RbCrSe2 [R-3m, no. 166] by mBEEF (remark: doubtful: it includes the strain energy of another functional's geometry) → heat of formation -1.00 eV/atom